## WMoTeSe3, two-dimensional structure
MACE-MPA-0+D3(BJ) (machine-learned potential) results
mixing energy relative to isostructural WMoSe4 and WMoTe4 sheets: 4.534 meV/atom